Simulation summary

crystal, case, method, remark, "hydrogen binding energy (positive when bound, relative to the free atom) for a charge-conserving reaction at q = 0 [eV]", "hydrogen binding energy (positive when bound, relative to the free atom) for a charge-conserving reaction at q = -1 [eV]", binding energy relative to an isolated H atom (positive if bound) with the Fermi level at the 4H-SiC valence band maximum [eV], "BE w.r.t. free H atom (positive = bound, midgap EF in 4H-SiC) [eV]", "hydrogen binding energy referenced to the isolated atom in the n-type limit (Fermi energy at the CBM of 4H-SiC, positive if favorable) [eV]"
Ti on Si's site with added H near the interface of nitrided SiO2 on the polar faces of 4H-SiC, "3.1 Å into the 4H-SiC from interface 1, the Si face, (0001), of 4H-SiC against nitrided SiO2", r2SCAN meta-GGA, one site in one model; its depth differs with its charge; not checked against measurements, 1.93, 3.52, 3.00, 2.31, 3.52